First-principles data

CoNiSi4 in P4/mmm, No. 123; DFT (r2SCAN); net spin moment 0.00 μB/atom
Ni2Mn3O8 in C2/m, No. 12; r2SCAN+U; net spin moment 0.38 μB/atom
Li3LuP2 in P-3m1, No. 164; DFT (r2SCAN); net spin moment 0.00 μB/atom
ordered Bi2Te1.5Se1.5 in R3m, No. 160; r2SCAN+D4; net spin moment 0.00 μB/atom